According to HSE06, Hf$_2$La$_2$O$_5$Se$_2$ (No. 139) has a calculated direct band gap of 2.819 eV and a median ħω of optical transitions of 7.586 eV. At the HSE06 level, Tl$_2$GeI$_4$ (No. 139) (on the lattice of Cs2GeI4) shows a calculated direct band gap of 1.209 eV. According to PBEsol, Ag2HgSiSe3Te (Cm) (-0.75% biaxial strain in the (010) plane) (remark: doubtful: the gap is so narrow that the bands may be crossed or inverted) has a calculated direct band gap of 0.074 eV. According to M06-2X, Al$_7$GaP$_2$As$_6$ (No. 6) has a calculated direct band gap of 4.205 eV. At the HSE06 level, CdBeSiO$_4$ (No. 82) (on the lattice of BeCdGeO4) shows a calculated direct band gap of 4.751 eV, a Voigt–Reuss–Hill shear modulus of 58.96 GPa, a Young's modulus (Voigt–Reuss–Hill average) of 146.8 GPa, an elastic stiffness coefficient c$_{11}$ of 193.8 GPa, an elastic stiffness coefficient c$_{12}$ of 66.18 GPa and an elastic stiffness coefficient c$_{13}$ of 66.72 GPa. According to mBJ, HgAg$_2$GeSe$_3$Te (No. 8) has a calculated direct band gap of 0.349 eV. According to HSE06, ZnGaNO (Pca21) (-3% uniaxial strain along [100]) has a calculated direct band gap of 2.622 eV. According to vdW-DF2, C$_4$Br$_2$F$_6$Te (No. 15) has a calculated direct band gap of 2.725 eV. According to HSE06, Bi2 K2 Na2 Zn1 (R3̄m) has a calculated direct band gap of 0.786 eV and a harmonic mean of the directional hole effective masses of 0.797 m0. According to N12-SX, As$_2$SSe$_2$ (No. 166) (at 2 GPa) has a calculated direct band gap of 0.701 eV. According to r²SCAN, MgPb$_3$Se$_4$ (No. 166) (-0.75% uniaxial strain along [1-100]) has a calculated direct band gap of 0.847 eV. At the LDA level, PbSnS3 (Cmcm) shows a calculated direct band gap of 0.606 eV. In the lab, PbSnS3 (orthorhombic, Pnma) shows a band gap of 1.05 eV.